Simulation summary

r2SCAN+U run on monoclinic CsLiPuCl5 (space group C2/c) finished: Bader volume averaged over Cs sites = 39.4 Å³, Bader volume averaged over Li sites = 3.9 Å³, Bader volume averaged over Pu sites = 20.5 Å³, Bader volume averaged over Cl sites = 37.3 Å³
r2SCAN run on orthorhombic Pr4Mg5Ge6 (space group Cmc2_1) finished: Bader volume averaged over Pr sites = 22.9 Å³, Bader volume averaged over Mg sites = 7.2 Å³, Bader volume averaged over Ge sites = 38.6 Å³
r2SCAN run on tetragonal Zr5Mn4Cu (space group P4/mmm) finished: Bader volume averaged over Zr sites = 17.5 Å³, Bader volume averaged over Mn sites = 20.2 Å³, Bader volume averaged over Cu sites = 18.9 Å³
r2SCAN run on tetragonal Rh2AuZn9 (space group P4/mmm) finished: Bader volume averaged over Rh sites = 17.5 Å³, Bader volume averaged over Au sites = 20.6 Å³, Bader volume averaged over Zn sites = 12.4 Å³
r2SCAN+rVV10 run on monoclinic TlNpS2F (space group P2_1/m) finished: Bader volume averaged over Tl sites = 30.8 Å³, Bader volume averaged over Np sites = 18.9 Å³, Bader volume averaged over S sites = 30.5 Å³, Bader volume averaged over F sites = 17.4 Å³
r2SCAN+rVV10 run on Cs2CdI2Cl2 (space group I4/mmm) finished: Bader volume averaged over Cs sites = 37.8 Å³, Bader volume averaged over Cd sites = 17.0 Å³, Bader volume averaged over I sites = 54.8 Å³, Bader volume averaged over Cl sites = 29.6 Å³
r2SCAN+U run on Na3GaCr2O6 (space group C2/m) finished: Bader volume averaged over Na sites = 7.5 Å³, Bader volume averaged over Ga sites = 7.1 Å³, Bader volume averaged over Cr sites = 7.8 Å³, Bader volume averaged over O sites = 12.8 Å³
r2SCAN run on orthorhombic MnAl (space group Pmma) finished: Bader volume averaged over Mn sites = 15.7 Å³, Bader volume averaged over Al sites = 12.4 Å³
r2SCAN run on Hf2PdAu6 (space group C2/m) finished: Bader volume averaged over Hf sites = 12.7 Å³, Bader volume averaged over Pd sites = 16.9 Å³, Bader volume averaged over Au sites = 19.6 Å³
r2SCAN run on Ba5InAl5 (space group P-6m2) finished: Bader volume averaged over Ba sites = 31.8 Å³, Bader volume averaged over In sites = 61.0 Å³, Bader volume averaged over Al sites = 28.7 Å³
r2SCAN+rVV10 run on triclinic NaYGe2Br8 (space group P-1) finished: Bader volume averaged over Na sites = 9.4 Å³, Bader volume averaged over Y sites = 14.9 Å³, Bader volume averaged over Ge sites = 18.7 Å³, Bader volume averaged over Br sites = 38.2 Å³
r2SCAN run on tetragonal TaPt12Sn3 (space group P4/mmm) finished: Bader volume averaged over Ta sites = 11.5 Å³, Bader volume averaged over Pt sites = 17.2 Å³, Bader volume averaged over Sn sites = 13.8 Å³
r2SCAN run on rhombohedral CuAl2Cr3Se8 (space group R3m) finished: Bader volume averaged over Cu sites = 15.4 Å³, Bader volume averaged over Al sites = 6.1 Å³, Bader volume averaged over Cr sites = 10.7 Å³, Bader volume averaged over Se sites = 28.7 Å³
r2SCAN+rVV10 run on triclinic C12H32Br2NiO4S6 (space group P-1) finished: Bader volume averaged over Ni sites = 10.2 Å³, Bader volume averaged over H sites = 4.8 Å³, Bader volume averaged over C sites = 8.9 Å³, Bader volume averaged over O sites = 20.0 Å³, Bader volume averaged over S sites = 20.7 Å³, Bader volume averaged over Br sites = 39.0 Å³
r2SCAN+rVV10 run on orthorhombic BaLa4S6 (space group Cmcm) finished: Bader volume averaged over Ba sites = 26.7 Å³, Bader volume averaged over La sites = 22.1 Å³, Bader volume averaged over S sites = 31.4 Å³
r2SCAN run on orthorhombic Ru5Pt (space group Amm2) finished: Bader volume averaged over Ru sites = 13.4 Å³, Bader volume averaged over Pt sites = 15.6 Å³
r2SCAN run on orthorhombic Zr3Co2Ir (space group Cmmm) finished: Bader volume averaged over Zr sites = 13.9 Å³, Bader volume averaged over Co sites = 18.1 Å³, Bader volume averaged over Ir sites = 24.6 Å³
r2SCAN+rVV10 run on monoclinic CaYBiSe4 (space group P2/m) finished: Bader volume averaged over Ca sites = 14.1 Å³, Bader volume averaged over Y sites = 15.3 Å³, Bader volume averaged over Bi sites = 22.9 Å³, Bader volume averaged over Se sites = 36.5 Å³
r2SCAN run on trigonal Sc3Ni8Bi (space group P3m1) finished: Bader volume averaged over Sc sites = 10.6 Å³, Bader volume averaged over Ni sites = 14.0 Å³, Bader volume averaged over Bi sites = 21.7 Å³
r2SCAN run on hexagonal Eu3AlVS7 (space group P6_3) finished: Bader volume averaged over Eu sites = 18.6 Å³, Bader volume averaged over Al sites = 4.9 Å³, Bader volume averaged over V sites = 9.5 Å³, Bader volume averaged over S sites = 28.4 Å³
r2SCAN+rVV10 run on BiPaS4 (space group P2/m) finished: Bader volume averaged over Bi sites = 22.4 Å³, Bader volume averaged over Pa sites = 19.0 Å³, Bader volume averaged over S sites = 30.6 Å³
r2SCAN run on tetragonal La6SnSb (space group P4/mmm) finished: Bader volume averaged over La sites = 28.7 Å³, Bader volume averaged over Sn sites = 41.5 Å³, Bader volume averaged over Sb sites = 41.1 Å³
r2SCAN run on Zn3Sn (space group P-1) finished: Bader volume averaged over Zn sites = 16.1 Å³, Bader volume averaged over Sn sites = 25.0 Å³
r2SCAN+rVV10 run on Cs4SnGeS6 (space group Cm) finished: Bader volume averaged over Cs sites = 39.4 Å³, Bader volume averaged over Sn sites = 18.9 Å³, Bader volume averaged over Ge sites = 13.4 Å³, Bader volume averaged over S sites = 37.1 Å³